rev-vdW-DF2 run on amorphous InGaZnO4 with 6.9 OH per nm², band of the rock of CH3 bonded to C (mixed with the C-C stretch of CH3 bonded to C; the lower in wavenumber of 2 such; one mode per cell) at the reacting site before the step O-SiH2(NEt2)* + H2O → O-SiH2(OH)* + HNEt2 (earlier: SiH2(NEt2)2 binds at O-H and loses NEt2 as HNEt2), 1.2 nm² cell (remark: such values missed their lab check in r2SCAN+rVV10; one small patch, and a learned potential made the glass) finished: harmonic wavenumber = 1064 cm-1
r2SCAN+rVV10 run on OH-terminated α-cristobalite SiO2(101) with 4.9 single Si-OH groups per nm², band of the Hf-O stretch of OH bonded to Hf (mixed with the motion of the slab's own bonds; Hf-O stretch of O bonded to Hf and Si; 2 modes per cell) at the reacting site after the step O-HfI3* + H2O → O-HfI2(OH)* + HI (earlier: HfI4 binds at O-H and loses I as HI), 1.6 nm² cell (remark: such values missed their lab check in r2SCAN+rVV10; the product may have lower forms; less sure, as it couples to atoms that were held) finished: harmonic wavenumber (intensity-weighted mean) = 591 cm-1, harmonic wavenumber with D in place of H = 588 cm-1
r2SCAN+rVV10 run on (0001) face of beta-Si3N4 carrying 6.0 NH2 sites and 6.0 NH sites per nm², band of the twist of CH2 bonded to C and N (mixed with the rock of CH3 bonded to C; the lower in wavenumber of 2 such; one mode per cell) at the reacting site before the step N-Hf(NH2)(NEtMe)2* + NH3 → N-Hf(NH2)2(NEtMe)* + HNEtMe (earlier: Hf(NEtMe)4 binds at N-H and loses NEtMe as HNEtMe, then NH3 replaces the grafted group's NEtMe with NH2, releasing HNEtMe), 1.5 nm² cell (remark: such values missed their lab check in r2SCAN+rVV10) finished: harmonic wavenumber = 1294 cm-1
rev-vdW-DF2 run on hydroxylated monoclinic HfO2(-111), with 2.3 terminal OH and 2.3 bridging OH per nm², band of the O-H stretch of hydrogen-bonded OH bonded to Hf and In (one mode per cell) at the reacting site after the step O-H* + InMe3 → O-InMe2* + CH4, 1.3 nm² cell (remark: such values missed their lab check in r2SCAN+rVV10; the product may have lower forms) finished: harmonic wavenumber = 3598 cm-1
PBEsol at r2SCAN's lattice run on wurtzite GaN, (N_i–P_N) defect complex, charge -1, C1 symmetry, local vibrational mode: the 2nd highest of 3 found about its light atoms, in a phonon gap (remark: its lab check passed, but had no case like this) finished: harmonic wavenumber = 390 cm-1
r2SCAN+rVV10 run on Si(100)-(2×1), with one NH2 and one H on each dimer, and every NH2 on the same side of the row, band of the symmetric N-H stretch of NH2 bonded to Si (2 modes per cell) at the reacting site before the step N-H* + Hf(NEtMe)4 → N-Hf(NEtMe)3* + HNEtMe, 1.2 nm² cell finished: harmonic wavenumber (intensity-weighted mean) = 3479 cm-1, anharmonic wavenumber (Morse estimate) = 3320 cm-1, harmonic wavenumber with D in place of H = 2515 cm-1
HSE06 at r2SCAN's lattice run on theta-Al2O3 (C2/m), N_O center, charge +2, at a 3-fold site of O, C1 symmetry, local vibrational mode: the only one, mainly a stretch of O-N (remark: its lab check passed, but had no case like this) finished: harmonic wavenumber = 1127 cm-1
rev-vdW-DF2 run on clean Ru(0001), band of the up-and-down vibration of H bonded to three Ru (one mode per cell) at the reacting site after the step NMe2* → MeN=CH2* + H* (earlier: NMe2 is adsorbed alone), 1.0 nm² cell (remark: such values missed their lab check in r2SCAN+rVV10; the product may have lower forms) finished: harmonic wavenumber = 1167 cm-1
r2SCAN+rVV10 run on clean Mo(110), gain peak (mostly the antisymmetric C-H stretch of CH3 bonded to N) in the infrared difference spectrum (after less before, reacting groups only, field normal to the surface, 20 cm-1 line width) of the step NMe2* → MeN=CH2* + H* (earlier: NMe2 is adsorbed alone), 1.1 nm² cell (remark: such values missed their lab check in r2SCAN+rVV10; the product may have lower forms) finished: harmonic wavenumber = 3073 cm-1
DFT-PBEsol run on Ir(111)-(2×2)-O (fcc hollow, 1/4 ML), band of the antisymmetric Ru-C stretch of CH bonded to two C and Ru (mixed with the skeletal bend at Ru bonded to 10 C; skeletal bend at C bonded to three C and Ru; the higher in wavenumber of 2 such; one mode per cell) at the reacting site after the step Ru(EtCp)2 → C14H17Ru* + H* (Ru(EtCp)2 dissociates at a C-H bond of an ethyl's CH3), 1.0 nm² cell (remark: such values missed their lab check in r2SCAN+rVV10; the product may have lower forms) finished: harmonic wavenumber = 452 cm-1
DFT-HSE06 run on diamond-cubic Ge (Fd-3m), (F_i–Al_Ge) defect complex, at the measured lattice, charge -2, C3v symmetry, local vibrational mode: the 2nd highest of 2, 2-fold degenerate finished: harmonic wavenumber (64-site cell, one k-point) = 397 cm-1
r2SCAN+rVV10 run on hydroxylated m-ZrO2(-111) with 4.5 bridging OH/nm², band of the Hf-Cl stretch of Cl bonded to Hf (mixed with the antisymmetric Zr-O stretch of O bonded to Hf and two Zr; one mode per cell) at the reacting site after the step O-H* + HfCl4 → O-HfCl3* + HCl, 1.3 nm² cell (remark: such values missed their lab check in r2SCAN+rVV10; the product may have lower forms; less sure, as it couples to atoms that were held) finished: harmonic wavenumber = 345 cm-1, harmonic wavenumber with D in place of H = 342 cm-1